H-saturated Ge(100)-(2×1) dimer surface, one H per dimer atom, reaction Ge-H* + SiMe3(NMe2) → Ge-NMe2* + SiHMe3 (ligand's swap with surface hydrogen), cell cross-section 1.28 nm² parallel to the surface by r²SCAN+rVV10 => R(Ge-N) in the transition-state geometry, new bond 2.07 angstrom, R(Si-H) in the transition-state geometry, new bond 1.74 angstrom, R(Ge-H) in the transition-state geometry, bond broken 1.83 angstrom, R(Si-N) in the transition-state geometry, bond broken 1.99 angstrom, lower bound on the imaginary mode frequency at the first-order saddle point 92 1/cm